{"formula": "inverse perovskite Sr₃GeO", "sg": "No. 62", "case": "at a pressure of 6 GPa", "xc": "SG4", "remark": "doubtful: the gap is so narrow that the bands may be crossed or inverted", "calculated bandgap energy [eV]": 0.10}